wurtzite GaN (P63mc), Li on Ga's site next to Zn on Ga's site, charge -1, spin 1, about Cs symmetry, nucleus: Ga with 4 N at 1.90 to 1.95 Å, 1.95 Å from the atom with the most spin, mean of 2 alike | r2SCAN on HSE06 geometries (remark: the isotropic part lacks core polarization; in a test radical the isotropic part was over 25% off the all-electron value) | ⁶⁹Ga isotropic hyperfine coupling: -50.6 MHz | anisotropic part (A∥ − a_iso)/2 of the ⁶⁹Ga hyperfine interaction: 0.85 MHz